one Ne atom on free-standing pristine monolayer 1T-PtSe2 by transition-state theory on HSE06-D3(BJ) on r²SCAN+rVV10 geometries (remark: not checked against measurements; bonds of the sheet break open; may not be converged; rough, by a factor of ten or more; no tunnelling) -> log10 of the crossing frequency in s⁻¹ through a single pore from the gas at 1 bar, 25 °C -97.2, log10 of the crossing frequency in s⁻¹ through a single pore from the gas at 1 bar, 400 °C -39.5
a shorted capacitor of tetragonal (P4mm) BaTiO3 (001) between IrO2-ended SrIrO3(001) electrodes, 17 cation planes thick, ending in BaO, cubic perovskite SrIrO3 strained to fit the film, abrupt single-domain model by PBEsol on r²SCAN+rVV10 geometries (remark: the same calculation in r2SCAN+rVV10 missed its lab check; a band edge is near the Fermi level in r2SCAN+rVV10, so carriers may spill into the film; includes any change in the interface's bonding) -> change in electron Schottky barrier height on polarization reversal (P away from minus toward the electrode) 0.70 eV
molybdenum phosphide (MoP) [P-6m2], freestanding (10-10) thin film (t = 0.56 nm), thickness: 4 atomic layers, surfaces: nonequivalent, top termination: P, temperature: 300 K, current direction: [0001] by PBEsol + non-self-consistent spin-orbit coupling on rescaled r²SCAN geometries (remark: not checked against measurements) -> width-normalized ballistic conductance 4.89 G₀/nm, area-normalized ballistic conductance 0.681 ×10¹⁵ S/m², bulk-normalized ballistic conductance per area 0.899, conductivity ratio σ/σ_bulk assuming equal, constant relaxation times 0.567
splitting of C2H5* into co-products CH3* and CH2* on the (10-15) face of ruthenium by harmonic transition-state theory on rev-vdW-DF2 (remark: this method missed its lab check on barriers) -> log10 of the forward rate constant in s⁻¹ at 200 °C 3.5, log10 of the forward rate constant in s⁻¹ at 300 °C 5.3, log10 of the forward rate constant in s⁻¹ at 400 °C 6.6, log10(k_rev/s⁻¹) at 300 °C, per site at unit coverages 1.5
Mo substituting for one Si atom at a depth of 0.6 Å in Si-terminated C54 TiSi2(111), unit cell with a < b < c by rev-vdW-DF2 (remark: this method missed its lab check on pure metals; the clean surface is partly reconstructed) -> Mo_Si defect formation energy with chemical potentials from solid Mo and solid Si 2.16 eV, ΔE_seg (this site minus the equivalent site at 4.4 Å depth) 0.52 eV
polar orthorhombic ZrO2 (space group Pca2₁), coherently strained (111) film, -1% biaxial, single ferroelectric domain, 1-axis long, 3-axis parallel to the fluorite-referenced polarization by r²SCAN+rVV10 (remark: not checked against measurements) -> stiffness tensor element c11 406 GPa, stiffness tensor element c22 395 GPa, stiffness tensor element c33 374 GPa, stiffness tensor element c23 130 GPa, stiffness tensor element c13 123 GPa, stiffness tensor element c12 164 GPa
ordered Ga0.125Al0.875N [Cm], gallium-site tungsten (W_{Ga}), atomically ordered alloy by G0W0@r²SCAN + r²SCAN relaxation energies (remark: spin-orbit coupling matters here, and is left out; less sure for a partly filled d or f shell; an unsure finite-size correction; the host's gap may be too narrow; not converged with the cell's size; not checked against measurements) -> charge-state transition level (3+/2+) referenced to the VBM 1.85 eV
initially bare bixbyite In2O3(111), after replacing 0.6 O per nm² by S, reaction O(surface) + H2S(g) → S(surface) + H2O(g), 1.78 nm² slab cell by HSE06//r²SCAN+rVV10 (remark: not checked against measurements) -> avg. reaction energy, zero to current coverage -1.48 eV
gaseous AlMe(Me-amd), name: (N,N'-dimethylacetamidinato)(methyl)aluminium by binary-encounter-Bethe (BEB) theory on Hartree-Fock orbitals with an ωB97M-V threshold (remark: not checked against measurements) -> maximum total electron-impact ionization cross section 20.2 Å², energy of the electron-impact ionisation cross-section maximum 71 eV
clean (001) surface of silicon with 2×1 periodicity, reaction GeH4(g) → GeH3* + H* (dissociative adsorption; GeH3 goes to the Si atom and H to the As atom) at the two atoms of one dimer (bare Si and bare As), in-plane supercell area 2.36 nm² by RPBE//r²SCAN+rVV10 (remark: r2SCAN+rVV10 missed its lab check on barriers; a lower path may exist) -> activation energy from the adsorbed state 0.93 eV, ETS relative to separated reactants 1.07 eV, overall activation energy, largest rise from any state to a later one 1.07 eV
gas-phase reaction BMe2(NCO) → BMe2 + NCO by ωB97M-V//PBE0-D3(BJ) (remark: not checked against measurements) -> reaction enthalpy for bond cleavage at 298 K 572.1 kJ/mol, reaction Gibbs free energy at 298 K and 1 bar 523 kJ/mol, reaction Gibbs free energy at 500 K and 1 bar 487 kJ/mol, reaction Gibbs free energy at 700 K and 1 bar 451 kJ/mol
In-Ga-Zn oxide (amorphous, 5:1:6 metal atomic ratio), O atom (bonded to 2 In and 2 Zn; 3.33 Å from the defect) at interstitial H (charge -1; as H on metal; nearest metals Zn at 1.7 Å, Zn at 1.8 Å, In at 2.6 Å, In at 2.9 Å and Ga at 3.0 Å) by DFT-r2SCAN (remark: such values missed their lab check; a learned potential made the glass; usually not the lowest form at this charge) -> C_Q(¹⁷O) 3.03 MHz, quadrupolar asymmetry 0.89
the transition state of the gas-phase ligand exchange MoOCl4 + AlH3 → MoH(O)Cl3 + AlH2Cl, singlet path, step 2 of 2 by ωB97X-V -> imaginary frequency magnitude 114 1/cm, r(Mo–Al) for the extra bond linking the two reactants 3.24 Å, Mayer bond index of the additional Mo–Al bond joining the two reactants 0.18, Hirshfeld fragment charge (first reactant) -0.05 e
an O vacancy near the interface of SiO2 on 4H-SiC(11-20), 2.2 Å into the amorphous SiO2 from interface 2, at a site bonded to 2 Si by HISS (remark: one site in one model; not converged with the cell's size; the same calculation in HSE06 missed its lab check) -> Hubbard U of the defect level, U_eff, with q = +1 as the middle charge state -2.10 eV
Al [Fm-3m], Cu-F pair (Cu on Al's site and F off-centre on a vacant Al site), 108-site supercell, 3.34 Å apart, on lattice sites 2.82 Å apart, sharing 1 host neighbour, F beside 3 Al by RPBE on rescaled r²SCAN geometries (remark: the same calculation in r2SCAN missed its lab check on indium's pairs in Cu and Ag; takes r2SCAN's k-mesh correction, which is too large for this functional; may include binding to the vacancy beside F; may not be converged with the k-mesh) -> binding energy of the complex (positive if association is favoured) 0.074 eV
a-In-Zn-O (cation ratio In:Zn = 1:3), Zn atom (bonded to 5 O at 1.97 to 2.17 Å), sample 1, generated by quenching, no defect introduced by LAK on r²SCAN geometries (remark: such values missed their lab check; a learned potential made the glass) -> ⁶⁷Zn NMR quadrupolar coupling parameter C_Q 14.2 MHz